DFT results

formula  space group  functional  shear modulus [GPa]  Young's modulus [GPa]
SiB$_6$CP$_6$  R3m, No. 160  r²SCAN+rVV10  177  398
barium indium iodide (BaInI$_3$)  Pnma, No. 62  DFT-r2SCAN  6  16
PbO$_2$ (lead dioxide)  Pa-3, No. 205  DFT-r2SCAN  19  54
Nb5WTe4  Cmmm  r²SCAN+rVV10  34  86